DFT-PBEsol gives YTaGe in P4/nmm a net magnetic moment μ of 0.2 μB/atom.
r2SCAN+rVV10 predicts that olivine-type Mg2SnS4 has a net magnetic moment μ of 0.0 μB/atom.